DFT results

Si(111), with one Cl on each top Si atom, then modified (Cl replaced by F: 7.8 per nm²), recoil ejection of F from the surface, kick along the outward normal to the F atom, which has 1 F-Si bond to the surface and is outermost, 1.15 nm² cell at 0 K
functional: r2SCAN
F–Si bond length to the surface before the recoil: 1.61 angstrom
atoms-in-molecules (AIM) charge on the kicked F before the impulse: -0.84 e